Calculated properties

Q: What does r2SCAN+rVV10 give for Pbca Hf0.5Zr0.5O2 with 12.5% Mo on the cation sublattice and 6.25% of the cation sites left vacant for charge compensation (stress-free, one quasi-random Zr14Hf12Mo4O64 cell) (remark: not checked against measurements)?
A: The shortest pseudocubic lattice parameter is 4.981 angstrom, the intermediate pseudocubic lattice constant is 5.049 angstrom and the longest pseudocubic axis is 5.231 angstrom.

Task: estimate the PBEsol result for Si-doped tetragonal Hf0.5Zr0.5O2 (P42/nmc) with 6.25% of the cation sites substituted (clamped to the polar phase's (111) plane at +1% biaxial strain, in its own lowest orientation, one quasi-random Hf15Zr15Si2O64 cell) (remark: not checked against measurements; the tetragonal cell is distorted, and is tetragonal only on average).
Answer: shortest pseudocubic lattice parameter 5.026 angstrom, intermediate pseudocubic lattice constant 5.107 angstrom and longest pseudocubic axis 5.189 angstrom

Q: What does PBEsol give for the antipolar Pbca polymorph of ZrO2 co-substituted with yttrium (6.25% of metal sites) and scandium (6.25% of metal sites) and compensated by oxygen vacancies (3.12% of oxygen sites) (stress-free, one quasi-random Zr28Y2Sc2O62 cell) (remark: not checked against measurements)?
A: The shortest pseudocubic lattice parameter is 5.061 angstrom, the intermediate pseudocubic lattice constant is 5.099 angstrom and the longest pseudocubic axis is 5.229 angstrom.

Task: estimate the HSE06 result for tetragonal (P42/nmc) Hf0.5Zr0.5O2 with La on 6.25% of the cation sites and compensating vacancies on 1.56% of the O sites (stress-free, one quasi-random Hf15Zr15La2O63 cell) (remark: not checked against measurements; the tetragonal cell is distorted, and is tetragonal only on average).
Answer: shortest pseudocubic lattice parameter 5.123 angstrom, intermediate pseudocubic lattice constant 5.123 angstrom and longest pseudocubic axis 5.209 angstrom

Q: What does LDA give for monoclinic (P21/c) ZrO2 with Y on 6.25% of the cation sites and compensating vacancies on 1.56% of the O sites (clamped to the polar phase's (001) plane at 0% biaxial strain, in its own lowest orientation, one quasi-random Zr30Y2O63 cell) (remark: not checked against measurements)?
A: The shortest pseudocubic lattice parameter is 5.032 angstrom, the intermediate pseudocubic lattice constant is 5.220 angstrom and the longest pseudocubic axis is 5.266 angstrom.

Task: estimate the LDA result for Sb-substituted Pbca ZrO2 (antipolar orthorhombic), Sb/(all cations) = 18.8%, compensating O vacancy site fraction = 4.69% (stress-free, one quasi-random Zr26Sb6O61 cell) (remark: not checked against measurements; a more distorted form of the stress-free antipolar phase is lower).
Answer: shortest pseudocubic lattice parameter 5.035 angstrom, intermediate pseudocubic lattice constant 5.082 angstrom and longest pseudocubic axis 5.239 angstrom

Q: What does LDA give for Hf0.5Zr0.5O2:Gd,Ta (3.12 and 3.12 cat%, respectively) in the monoclinic P21/c phase (stress-free, one quasi-random Hf15Zr15GdTaO64 cell) (remark: not checked against measurements)?
A: The shortest pseudocubic lattice parameter is 5.073 angstrom, the intermediate pseudocubic lattice constant is 5.169 angstrom and the longest pseudocubic axis is 5.227 angstrom.

Task: estimate the r2SCAN result for tetragonal ZrO2 (P42/nmc) (clamped to the polar phase's (011) plane at +2% biaxial strain, in its own lowest orientation) (remark: not checked against measurements).
Answer: shortest pseudocubic lattice parameter 5.094 angstrom, intermediate pseudocubic lattice constant 5.094 angstrom and longest pseudocubic axis 5.392 angstrom

Task: estimate the r2SCAN result for Hf0.5Zr0.5O2 with the monoclinic P21/c structure, Zn acceptors on 3.12% of the cation sublattice, O-site vacancies (1.56%) providing charge compensation (clamped to the polar phase's (111) plane at 0% biaxial strain, in its own lowest orientation, one quasi-random Zr16Hf15ZnO63 cell) (remark: not checked against measurements; the monoclinic phase is strongly distorted).
Answer: shortest pseudocubic lattice parameter 5.081 angstrom, intermediate pseudocubic lattice constant 5.188 angstrom and longest pseudocubic axis 5.411 angstrom

Task: estimate the r2SCAN result for HfO2 with the monoclinic P21/c structure, Er acceptors on 18.8% of the cation sublattice, O-site vacancies (4.69%) providing charge compensation (stress-free, one quasi-random Hf26Er6O61 cell) (remark: not checked against measurements).
Answer: shortest pseudocubic lattice parameter 5.183 angstrom, intermediate pseudocubic lattice constant 5.205 angstrom and longest pseudocubic axis 5.331 angstrom

Q: What does PBEsol give for monoclinic (P21/c) Hf0.25Zr0.75O2 with uncompensated vacancies on 6.25% of the O sites (stress-free, one quasi-random Zr24Hf8O60 cell) (remark: not checked against measurements)?
A: The shortest pseudocubic lattice parameter is 5.102 angstrom, the intermediate pseudocubic lattice constant is 5.206 angstrom and the longest pseudocubic axis is 5.258 angstrom.

Task: estimate the PBEsol result for Hf0.5Zr0.5O2:Ce (6.25 cat%) in the monoclinic P21/c phase (clamped to the polar phase's (111) plane at +1% biaxial strain, in its own lowest orientation, one quasi-random Hf15Zr15Ce2O64 cell) (remark: not checked against measurements).
Answer: shortest pseudocubic lattice parameter 4.953 angstrom, intermediate pseudocubic lattice constant 5.097 angstrom and longest pseudocubic axis 5.317 angstrom

Q: What does r2SCAN+rVV10 give for ZrO2 with the monoclinic P21/c structure, Sc acceptors on 6.25% of the cation sublattice, O-site vacancies (1.56%) providing charge compensation (clamped to the polar phase's (111) plane at +2% biaxial strain, in its own lowest orientation, one quasi-random Zr30Sc2O63 cell) (remark: not checked against measurements)?
A: The shortest pseudocubic lattice parameter is 4.980 angstrom, the intermediate pseudocubic lattice constant is 5.132 angstrom and the longest pseudocubic axis is 5.338 angstrom.

Q: What does r2SCAN+rVV10 give for polar orthorhombic (Pca21) Hf0.5Zr0.5O2 with Ca on 3.12% of the cation sites and compensating vacancies on 1.56% of the O sites (clamped to the polar phase's (001) plane at +1% biaxial strain, in its own lowest orientation, one quasi-random Zr16Hf15CaO63 cell) (remark: not checked against measurements)?
A: The shortest pseudocubic lattice parameter is 5.022 angstrom, the intermediate pseudocubic lattice constant is 5.095 angstrom and the longest pseudocubic axis is 5.306 angstrom.

Q: What does r2SCAN give for Pbcn-phase HfO2:W (W on 6.25% of cation sites) with compensating cation vacancies on 3.12% of cation sites (stress-free, one quasi-random Hf29W2O64 cell) (remark: not checked against measurements)?
A: The shortest pseudocubic lattice parameter is 4.903 angstrom, the intermediate pseudocubic lattice constant is 5.201 angstrom and the longest pseudocubic axis is 5.723 angstrom.

Q: What does PBEsol give for non-polar orthorhombic (Pbcn) HfO2 with Zr on 75% of the cation sites, with the dopants filling adjacent cation planes in turn, normal to the polar phase's b axis (stress-free, Zr24Hf8O64 cell)?
A: The shortest pseudocubic lattice parameter is 4.966 angstrom, the intermediate pseudocubic lattice constant is 5.197 angstrom and the longest pseudocubic axis is 5.684 angstrom.

Task: estimate the PBEsol result for HfO2 with the monoclinic P21/c structure, In acceptors on 6.25% of the cation sublattice, O-site vacancies (1.56%) providing charge compensation (clamped to the polar phase's (001) plane at -2% biaxial strain, in its own lowest orientation, one quasi-random Hf30In2O63 cell) (remark: not checked against measurements).
Answer: shortest pseudocubic lattice parameter 4.927 angstrom, intermediate pseudocubic lattice constant 5.126 angstrom and longest pseudocubic axis 5.359 angstrom

Task: estimate the r2SCAN result for monoclinic (P21/c) ZrO2 with In on 12.5% of the cation sites and compensating vacancies on 3.12% of the O sites (stress-free, one quasi-random Zr28In4O62 cell) (remark: not checked against measurements).
Answer: shortest pseudocubic lattice parameter 5.184 angstrom, intermediate pseudocubic lattice constant 5.209 angstrom and longest pseudocubic axis 5.353 angstrom

Task: estimate the HSE06 result for 6.25 cat.% La + 3.12 cat.% Si co-doped tetragonal ZrO2 (P42/nmc) with compensating O vacancies on 1.56% of O sites (stress-free, one quasi-random Zr29La2SiO63 cell) (remark: not checked against measurements).
Answer: shortest pseudocubic lattice parameter 5.113 angstrom, intermediate pseudocubic lattice constant 5.113 angstrom and longest pseudocubic axis 5.197 angstrom

Task: estimate the HSE06 result for Hf0.5Zr0.5O2:Ca,Nb (6.25 and 12.5 cat%, respectively) in the monoclinic P21/c phase (stress-free, one quasi-random Hf13Zr13Nb4Ca2O64 cell) (remark: not checked against measurements).
Answer: shortest pseudocubic lattice parameter 5.135 angstrom, intermediate pseudocubic lattice constant 5.187 angstrom and longest pseudocubic axis 5.306 angstrom

Task: estimate the r2SCAN result for Mn-doped, O-deficient tetragonal HfO2 (P42/nmc) with Mn on 6.25% of cation sites and compensating vacancies on 3.12% of O sites (stress-free, one quasi-random Hf30Mn2O62 cell) (remark: not checked against measurements; the tetragonal cell is distorted, and is tetragonal only on average).
Answer: shortest pseudocubic lattice parameter 5.081 angstrom, intermediate pseudocubic lattice constant 5.095 angstrom and longest pseudocubic axis 5.141 angstrom

Q: What does PBEsol give for HfO2:Y,Nb (12.5 and 12.5 cat%, respectively) in the monoclinic P21/c phase (stress-free, one quasi-random Hf24Y4Nb4O64 cell) (remark: not checked against measurements)?
A: The shortest pseudocubic lattice parameter is 5.114 angstrom, the intermediate pseudocubic lattice constant is 5.199 angstrom and the longest pseudocubic axis is 5.283 angstrom.

Task: estimate the LDA result for ZrO2:Ge (6.25 cat%) in the monoclinic P21/c phase (clamped to the polar phase's (001) plane at 0% biaxial strain, in its own lowest orientation, one quasi-random Zr30Ge2O64 cell) (remark: not checked against measurements).
Answer: shortest pseudocubic lattice parameter 4.998 angstrom, intermediate pseudocubic lattice constant 5.225 angstrom and longest pseudocubic axis 5.228 angstrom

Q: What does r2SCAN+rVV10 give for P21/c HfO2 co-doped with 6.25% Y and 3.12% Ti on the cation sublattice, charge-compensated by vacancies on 1.56% of O sites (stress-free, one quasi-random Hf29Y2TiO63 cell) (remark: not checked against measurements)?
A: The shortest pseudocubic lattice parameter is 5.119 angstrom, the intermediate pseudocubic lattice constant is 5.187 angstrom and the longest pseudocubic axis is 5.270 angstrom.